Calculated properties

## •N≡Ga3 dangling bond with an added F, near the interface of SiO2 on polar-face GaN, distance from interface 2 1.1 Å, within GaN, (000-1) N-face in contact with SiO2
HISS results
remark: one site in one model; a lower structure may be missing; the passivant doesn't stay bonded at the defect; the defect moves or rebonds away from this site; a nearby site is lower; a lower state of another sort isn't counted; the same calculation in HSE06 missed its lab check
trap energy E_T − E_V for the 0/-1 transition, with respect to the GaN valence band: 1.49 eV